Calculated properties

crystal	case	functional	remark	nuclear quadrupole coupling constant C_Q of ¹⁷O [MHz]	quadrupolar asymmetry parameter ηQ
low-density a-InGaZnO4 model with ρ = 5.24 g·cm⁻³	O atom (bonded to 1 In and 2 Ga; 3.54 Å from the defect) at an O vacancy (charge +2; the missing O was bonded to 2 Ga and 1 Zn; nearest metals Ga at 1.8 Å, Ga at 2.0 Å, Zn at 2.3 Å, Zn at 3.0 Å and Zn at 3.7 Å)	r²SCAN	such values missed their lab check; a learned potential made the glass; includes a lasting rearrangement of the glass	5.44	0.30